ωB97X-D3(BJ) run on gaseous Zn(CF3)2⁻, doublet, anion of: bis(trifluoromethyl)zinc finished: net atomic charge of zinc in the Hirshfeld scheme = 0.03 e, Hirshfeld charge on each trifluoromethyl ligand = -0.52 e, Hirshfeld N_α − N_β for the Zn atom = 0.78, Hirshfeld spin population on each trifluoromethyl ligand = 0.11
ωB97X-D3(BJ) run on gaseous Zn(iPr)2⁺, doublet, cation of: diisopropylzinc finished: net atomic charge of zinc in the Hirshfeld scheme = 0.56 e, Hirshfeld charge on each isopropyl ligand = 0.22 e, Hirshfeld N_α − N_β for the Zn atom = 0.02, Hirshfeld spin population on each isopropyl ligand = 0.49
ωB97X-D3(BJ) run on gaseous ZnHPh, name: hydrido(phenyl)zinc finished: net atomic charge of zinc in the Hirshfeld scheme = 0.42 e, charge from Hirshfeld population analysis on the lone H bound to the central Zn = -0.17 e, Hirshfeld charge on the phenyl ligand = -0.25 e
ωB97X-D3(BJ) run on gaseous Zn(SiMe3)2⁺, doublet, cation of: bis(trimethylsilyl)zinc finished: net atomic charge of zinc in the Hirshfeld scheme = 0.37 e, Hirshfeld charge on each trimethylsilyl ligand = 0.32 e, Hirshfeld N_α − N_β for the Zn atom = 0.20, Hirshfeld spin population on each trimethylsilyl ligand = 0.40
ωB97X-D3(BJ) run on gaseous Zn(O2CH)2, name: bis(formato)zinc finished: net atomic charge of zinc in the Hirshfeld scheme = 0.67 e, Hirshfeld charge on each formato ligand = -0.33 e
ωB97X-D3(BJ) run on gaseous ZnMe(SiMe3)⁺, doublet, cation of: methyl(trimethylsilyl)zinc finished: net atomic charge of zinc in the Hirshfeld scheme = 0.53 e, methyl ligand charge (Hirshfeld) = 0.00 e, Hirshfeld charge on the trimethylsilyl ligand = 0.47 e, Hirshfeld N_α − N_β for the Zn atom = 0.23, Hirshfeld spin population ρ_s(CH₃) = 0.27, Hirshfeld spin population on the trimethylsilyl ligand = 0.50
ωB97X-D3(BJ) run on gaseous Zn(CF3)⁻, singlet, anion of: (trifluoromethyl)zinc finished: net atomic charge of zinc in the Hirshfeld scheme = -0.36 e, Hirshfeld charge of the trifluoromethyl group = -0.64 e
ωB97X-D3(BJ) run on gaseous ZnCl2(CO)⁺, doublet, cation of: carbonyldichlorozinc finished: net atomic charge of zinc in the Hirshfeld scheme = 0.65 e, Hirshfeld charge per Cl atom = 0.01 e, Hirshfeld partial charge on the carbonyl (CO) ligand = 0.34 e, Hirshfeld N_α − N_β for the Zn atom = 0.01, Hirshfeld spin population on each Cl atom = 0.50, Hirshfeld spin on the bound CO = 0.00
ωB97X-D3(BJ) run on gaseous Zn(NEtMe)2, name: bis(ethylmethylamido)zinc finished: net atomic charge of zinc in the Hirshfeld scheme = 0.51 e, Hirshfeld charge on each ethylmethylamido ligand = -0.26 e
ωB97X-D3(BJ) run on gaseous ZnCl(NEtMe), name: chloro(ethylmethylamido)zinc finished: net atomic charge of zinc in the Hirshfeld scheme = 0.53 e, net atomic charge of chlorine in the Hirshfeld scheme = -0.31 e, Hirshfeld fragment charge q(NEtMe) = -0.21 e
ωB97X-D3(BJ) run on gaseous ZnF(acac)⁺, doublet, cation of: (acetylacetonato)fluorozinc finished: net atomic charge of zinc in the Hirshfeld scheme = 0.72 e, net atomic charge of fluorine in the Hirshfeld scheme = -0.35 e, Hirshfeld charge on the acac ligand = 0.63 e, Hirshfeld N_α − N_β for the Zn atom = 0.01, Hirshfeld N_α − N_β for the F atom = 0.00, Hirshfeld spin population on the acetylacetonato ligand = 0.99
ωB97X-D3(BJ) run on gaseous Zn(O2CH)⁻, singlet, rearranged, anion of: (formato)zinc finished: net atomic charge of zinc in the Hirshfeld scheme = -0.27 e
ωB97X-D3(BJ) run on gaseous ZnMe(OEt)⁺, doublet, cation of: ethoxo(methyl)zinc finished: net atomic charge of zinc in the Hirshfeld scheme = 0.67 e, methyl ligand charge (Hirshfeld) = -0.05 e, partial charge of the coordinated ethoxy group in the Hirshfeld scheme = 0.38 e, Hirshfeld N_α − N_β for the Zn atom = 0.03, Hirshfeld spin population ρ_s(CH₃) = 0.00, Hirshfeld spin on the OEt group = 0.98
ωB97X-D3(BJ) run on gaseous ZnBrI⁻, doublet, anion of: bromoiodozinc finished: net atomic charge of zinc in the Hirshfeld scheme = 0.02 e, net atomic charge of bromine in the Hirshfeld scheme = -0.51 e, net atomic charge of iodine in the Hirshfeld scheme = -0.51 e, Hirshfeld N_α − N_β for the Zn atom = 0.74, Hirshfeld N_α − N_β for the Br atom = 0.12, Hirshfeld N_α − N_β for the I atom = 0.15
ωB97X-D3(BJ) run on gaseous ZnMe(NCO)⁺, doublet, cation of: (isocyanato)(methyl)zinc finished: net atomic charge of zinc in the Hirshfeld scheme = 0.71 e, methyl ligand charge (Hirshfeld) = -0.04 e, Hirshfeld charge on the isocyanato ligand = 0.33 e, Hirshfeld N_α − N_β for the Zn atom = 0.03, Hirshfeld spin population ρ_s(CH₃) = 0.00, Hirshfeld spin population on the isocyanato ligand = 0.97
ωB97X-D3(BJ) run on gaseous ZnH(SH), name: hydrido(sulfanyl)zinc finished: net atomic charge of zinc in the Hirshfeld scheme = 0.41 e, charge from Hirshfeld population analysis on the lone H bound to the central Zn = -0.15 e, net Hirshfeld charge on the hydrosulfide ligand = -0.25 e
ωB97X-D3(BJ) run on gaseous ZnCl2(NCMe)⁺, doublet, cation of: (acetonitrile)dichlorozinc finished: net atomic charge of zinc in the Hirshfeld scheme = 0.66 e, Hirshfeld charge per Cl atom = -0.03 e, Hirshfeld charge on the acetonitrile ligand = 0.40 e, Hirshfeld N_α − N_β for the Zn atom = 0.01, Hirshfeld spin population on each Cl atom = 0.49, Hirshfeld spin population on the acetonitrile ligand = 0.00
ωB97X-D3(BJ) run on gaseous ZnH(OtBu), name: (tert-butoxo)hydridozinc finished: net atomic charge of zinc in the Hirshfeld scheme = 0.47 e, charge from Hirshfeld population analysis on the lone H bound to the central Zn = -0.15 e, net Hirshfeld charge on the OtBu ligand = -0.32 e
ωB97X-D3(BJ) run on gaseous ZnEt(SMe)⁻, doublet, anion of: ethyl(methanethiolato)zinc finished: net atomic charge of zinc in the Hirshfeld scheme = -0.06 e, ethyl ligand charge (Hirshfeld) = -0.43 e, Hirshfeld charge on the methanethiolato ligand = -0.52 e, Hirshfeld N_α − N_β for the Zn atom = 0.76, net Hirshfeld spin population (α − β) on CH2CH3 = 0.14, Hirshfeld spin population on the methanethiolato ligand = 0.10
ωB97X-D3(BJ) run on gaseous ZnCl(OiPr)⁻, doublet, anion of: chloro(isopropoxo)zinc finished: net atomic charge of zinc in the Hirshfeld scheme = 0.06 e, net atomic charge of chlorine in the Hirshfeld scheme = -0.50 e, Hirshfeld (stockholder) charge of the isopropoxy moiety = -0.56 e, Hirshfeld N_α − N_β for the Zn atom = 0.84, Hirshfeld N_α − N_β for the Cl atom = 0.09, Hirshfeld fragment spin of the propan-2-olato ligand = 0.07